A sheet of CuB2C8N8 (space group C2/m) (1 layer) was studied in r2SCAN+D3(BJ)-ATM, where its largest spin moment on one atom equals 0.754 μB.